Simulation summary

At the r2SCAN+U level, TlPbCeBr$_{6}$ in P$\bar{3}$1c shows a Ce atomic magnetic moment μ(Ce) of 1.01 Bohr magnetons.
According to r²SCAN, La6CoGe2S14 in P3 has a Co atomic magnetic moment μ(Co) of 2.51 Bohr magnetons.
At the r2SCAN+U level, Na$_{2}$CdMoF$_{8}$ in C2/m shows a Mo atomic magnetic moment μ(Mo) of 1.10 Bohr magnetons.
According to r²SCAN, ZrWFe$_{4}$ in F$\bar{4}$3m has a Zr atomic magnetic moment μ(Zr) of -0.27 Bohr magnetons, a W atomic magnetic moment μ(W) of 0.08 Bohr magnetons and a Fe atomic magnetic moment μ(Fe) of 2.54 Bohr magnetons.
According to r²SCAN, Bi$_{2}$CuMnS$_{5}$ in Cmc2$_{1}$ has a Cu atomic magnetic moment μ(Cu) of -0.11 Bohr magnetons and a Mn atomic magnetic moment μ(Mn) of 3.87 Bohr magnetons.
At the r2SCAN+U+rVV10 level, Na$_{2}$TlCrBr$_{6}$ in R3 shows a Cr atomic magnetic moment μ(Cr) of 2.93 Bohr magnetons.
At the r2SCAN+rVV10 level, CsSrCrS$_{4}$ in P2$_{1}$/m shows a Cr atomic magnetic moment μ(Cr) of 1.07 Bohr magnetons.
According to r²SCAN, CrNiPd$_{14}$ in Amm2 has a Cr atomic magnetic moment μ(Cr) of -3.26 Bohr magnetons and a Ni atomic magnetic moment μ(Ni) of 1.19 Bohr magnetons.
At the r²SCAN level, Hf4NiIr in I422 shows a Hf atomic magnetic moment μ(Hf) of 0.04 Bohr magnetons, a Ni atomic magnetic moment μ(Ni) of 0.08 Bohr magnetons and an Ir atomic magnetic moment μ(Ir) of 0.04 Bohr magnetons.
According to r²SCAN, V6FeAl in Pm-3 has a V atomic magnetic moment μ(V) of 0.29 Bohr magnetons and a Fe atomic magnetic moment μ(Fe) of -1.81 Bohr magnetons.
According to r2SCAN+U, CuNi$_{2}$Mn$_{3}$(PO$_{4}$)$_{6}$ in P1 has a Cu atomic magnetic moment μ(Cu) of -1.08 Bohr magnetons.
At the r2SCAN+rVV10 level, C$_{22}$H$_{22}$Cl$_{2}$CuN$_{2}$O$_{8}$S$_{2}$ in P$\bar{1}$ shows a N atomic magnetic moment μ(N) of 0.05 Bohr magnetons, a Cu atomic magnetic moment μ(Cu) of 0.56 Bohr magnetons and a S atomic magnetic moment μ(S) of 0.06 Bohr magnetons.